nickel monoaluminide [Pm-3m, #221] (constant hydrostatic P = 4 GPa, tension ∥ [100], other σij relaxed, σ and ε referenced to the state under P alone) was studied in r2SCAN meta-GGA, where its strain enthalpy at 15% tensile strain equals 58.6 meV atom⁻¹, its strain enthalpy at 17.5% tensile strain equals 75.3 meV atom⁻¹, its strain enthalpy at 20% tensile strain equals 93.2 meV atom⁻¹, its strain enthalpy at 22.5% tensile strain equals 113.0 meV atom⁻¹, its strain enthalpy at 25% tensile strain equals 134.6 meV atom⁻¹ and its strain enthalpy at 27.5% tensile strain equals 159.2 meV atom⁻¹. tantalum(III) nitride [P-6m2, #187] (structure type WC, [0001] tensile test at a constant 4 GPa confining pressure, otherwise relaxed, stress and strain zeroed after hydrostatic loading) was studied in r2SCAN meta-GGA, where its strain enthalpy at 15% tensile strain equals 490.3 meV atom⁻¹. gallium monoarsenide [F-43m, #216] (constant hydrostatic P = −2 GPa, (111)[11-2] shear, other σij relaxed, stress and strain referenced to the state under P alone) was studied in r2SCAN meta-GGA, where its strain enthalpy ΔH at shear strain γ = 21% equals 99.6 meV atom⁻¹, its strain enthalpy ΔH at shear strain γ = 24.5% equals 130.0 meV atom⁻¹, its strain enthalpy ΔH at shear strain γ = 28% equals 162.5 meV atom⁻¹, its strain enthalpy ΔH at shear strain γ = 31.5% equals 196.6 meV atom⁻¹, its strain enthalpy ΔH at shear strain γ = 35% equals 231.5 meV atom⁻¹ and its strain enthalpy ΔH at shear strain γ = 38.5% equals 266.7 meV atom⁻¹. Within r2SCAN meta-GGA, Ge [Fd-3m] (under a constant hydrostatic pressure of 4 GPa, in tension along [100], other stresses relaxed, stress and strain counted from the hydrostatic state) is found to have a strain enthalpy at 1% tensile strain of 0.8 meV atom⁻¹, a strain enthalpy at 2.5% tensile strain of 4.8 meV atom⁻¹, a strain enthalpy at 5% tensile strain of 19.0 meV atom⁻¹, a strain enthalpy at 7.5% tensile strain of 42.8 meV atom⁻¹, a strain enthalpy at 10% tensile strain of 75.4 meV atom⁻¹ and a strain enthalpy at 12.5% tensile strain of 116.1 meV atom⁻¹. ruthenium monoaluminide [Pm-3m, #221] (constant hydrostatic P = 4 GPa, tension ∥ [111], other σij relaxed, σ and ε referenced to the state under P alone) was studied in r2SCAN meta-GGA (remark: run without spin, though a magnetic state lies lower at the highest stress; past the first instability in r2SCAN), where its strain enthalpy at 30% tensile strain equals 483.8 meV atom⁻¹. Within r2SCAN meta-GGA, aluminium [Fm-3m, #225] (constant hydrostatic P = 4 GPa, tension ∥ [100], other σij relaxed, σ and ε referenced to the state under P alone) is found to have a strain enthalpy at 1% tensile strain of 0.6 meV atom⁻¹, a strain enthalpy at 2.5% tensile strain of 3.5 meV atom⁻¹, a strain enthalpy at 5% tensile strain of 13.3 meV atom⁻¹, a strain enthalpy at 7.5% tensile strain of 28.9 meV atom⁻¹, a strain enthalpy at 10% tensile strain of 49.6 meV atom⁻¹ and a strain enthalpy at 12.5% tensile strain of 74.9 meV atom⁻¹. WSi2 [I4/mmm] (C11b structure, under a constant hydrostatic pressure of 4 GPa, in tension along [100], other stresses relaxed, stress and strain counted from the hydrostatic state) was studied in r2SCAN meta-GGA (remark: past the first instability in r2SCAN), where its strain enthalpy at 15% tensile strain equals 297.9 meV atom⁻¹, its strain enthalpy at 16.2% tensile strain equals 338.9 meV atom⁻¹ and its strain enthalpy at 17.5% tensile strain equals 378.3 meV atom⁻¹. CoSi2 [Fm-3m] (fluorite-type structure, under a constant hydrostatic pressure of 8 GPa, in shear on (001) along [110], other stresses relaxed, stress and strain counted from the hydrostatic state) was studied in r2SCAN meta-GGA (remark: past the first instability in r2SCAN), where its strain enthalpy ΔH at shear strain γ = 28% equals 264.9 meV atom⁻¹, its strain enthalpy ΔH at shear strain γ = 31.5% equals 339.2 meV atom⁻¹, its strain enthalpy ΔH at shear strain γ = 35% equals 420.8 meV atom⁻¹, its strain enthalpy ΔH at shear strain γ = 38.5% equals 505.1 meV atom⁻¹ and its strain enthalpy ΔH at shear strain γ = 42% equals 586.4 meV atom⁻¹. MoSi2 [I4/mmm] (C11b structure, under a constant hydrostatic tension of 2 GPa, in tension along [100], other stresses relaxed, stress and strain counted from the hydrostatic state) was studied in r2SCAN meta-GGA, where its strain enthalpy at 1% tensile strain equals 1.6 meV atom⁻¹, its strain enthalpy at 2.5% tensile strain equals 9.5 meV atom⁻¹, its strain enthalpy at 5% tensile strain equals 36.4 meV atom⁻¹, its strain enthalpy at 7.5% tensile strain equals 78.2 meV atom⁻¹, its strain enthalpy at 10% tensile strain equals 132.7 meV atom⁻¹ and its strain enthalpy at 12.5% tensile strain equals 197.8 meV atom⁻¹. elemental silicon [Fd-3m, #227] (constant hydrostatic P = 4 GPa, tension ∥ [100], other σij relaxed, σ and ε referenced to the state under P alone) was studied in r2SCAN meta-GGA, where its strain enthalpy at 1% tensile strain equals 0.9 meV atom⁻¹, its strain enthalpy at 2.5% tensile strain equals 5.3 meV atom⁻¹, its strain enthalpy at 5% tensile strain equals 21.6 meV atom⁻¹, its strain enthalpy at 7.5% tensile strain equals 48.9 meV atom⁻¹, its strain enthalpy at 10% tensile strain equals 87.3 meV atom⁻¹ and its strain enthalpy at 12.5% tensile strain equals 136.5 meV atom⁻¹.